Neutral N_i in Pt3Se4 (R-3m) (calculated in a cell of 28 atoms) was studied in hybrid DFT (HSE06), where its mean density of states in a window of roughly ±0.4 eV centred on EF equals 0.303 states/eV per atom. V2CSn MAX phase (P6_3/mmc) was studied in HISS, where its mean density of states in a window of roughly ±0.2 eV centred on EF equals 0.394 states/eV per atom.